How well do first-principles methods describe Pu2O2S (P-3m1)?

Density
- calculated, DFT (PBEsol): 11.14 g/cm³
- calculated, r2SCAN meta-GGA: 10.18 g/cm³
- experiment: 9.95 g/cm³ (X-ray)